* HfBr₄ adsorption on Si(100)-2×1 with a single Cl on each atom of every dimer, coverage 0.85 per nm², reacted: split into HfClBr3 (with Cl from the surface, unbound) and Br (on Si), 1 Br-Hf bond opened: rev-vdW-DF2//r2SCAN+rVV10 (remark: not checked against measurements; other products may be lower) adsorption energy of the reacted state relative to the gas-phase molecule (negative if exothermic) -0.38 eV
* acetone adsorbed on amorphous SiO2 with 4.1 OH per nm², coverage 0.69 per nm², reacted: its O on 1 Si, 1 of its C on 1 O, inserted into a surface bond, and in the surface 1 Si-O bond opened: rev-vdW-DF2//r2SCAN+rVV10 (remark: the same calculation in r2SCAN+rVV10 missed its lab check; one small patch, and a learned potential made the glass; the surface is metastable, as it has a lower form; other products may be lower) adsorption energy of the reacted state relative to the gas-phase molecule (negative if exothermic) -1.12 eV
* Hf(NMe2)4 adsorbed on hydroxylated monoclinic HfO2(-111), with 2.3 terminal OH and 2.3 bridging OH per nm², coverage 0.76 per nm², reacted: split into HfC6H18N3 (on Hf and O) and C2H7N (with H from the surface, unbound), 1 Hf-N bond opened: HSE06-D3//r2SCAN+rVV10 (remark: not checked against measurements; other products may be lower) adsorption energy of the reacted state relative to the gas-phase molecule (negative if exothermic) -4.24 eV
* ClF₃ precursor or reactant on an unpassivated α-Al₂O₃(0001) surface, coverage 0.73 per nm², reacted: split into F2Cl (on Al) and F (on Al), 1 Cl-F bond opened: HSE06-D3//r2SCAN+rVV10 (remark: not checked against measurements; other products may be lower) adsorption energy of the reacted state relative to the gas-phase molecule (negative if exothermic) -3.79 eV